With r2SCAN, we obtain for Mg2Cd2SeS3 (P-4m2, #115) a magnetic moment per atom of 0.00 μB per atom.